formula	symmetry	system	theory	result
Mo2P2O	R-3m, No. 166	-	LDA	near-Fermi-level density of states (DOS, window half-width ≈ 0.4 eV) 0.585 states/eV per atom
CrMoN2	P3m1, No. 156	SL with (m, n) = (4, 4)	LDA	D_calc 8.375 g/cm^3; mean NN distance 2.060 angstrom; unit-cell parameter a 2.744 angstrom; cell parameter along the c axis 21.40 angstrom; mean separation ⟨d⟩ between molybdenum and its 6 closest neighbors 2.133 angstrom; mean separation ⟨d⟩ between chromium and its 6 closest neighbors 2.017 angstrom